KCu4As2 (R-3m): calculated and measured properties

Lattice constant a. Calculations give 4.14 Å with GGA-PBE. Experiment gives 4.12 Å (CaCu4P2 type).

Lattice constant c. Calculations give 26.14 Å with GGA-PBE. Experiment gives 25.956 Å (CaCu4P2 type).